Computed values

At the HSE06 level, the (010) surface of HfSiC2 [Pmc21] (12.4 Å film) shows a computed band-gap energy of 0.95 eV.